Simulation summary

| Formula | Space group | Case | Theory | Remark | Result |
|---|---|---|---|---|---|
| tetragonal Ag₂In₂Sn(100) surface | P4/mbm | 8.2 Å film | DFT-r2SCAN | doubtful | D(E) averaged from about 0.2 eV below to about 0.2 eV above EF 0.419 states/eV per atom |
| tetragonal Cu₂InAlTe₄ | I4̄2m | - | DFT-PBEsol | doubtful | electron band mass 0.05 m_e |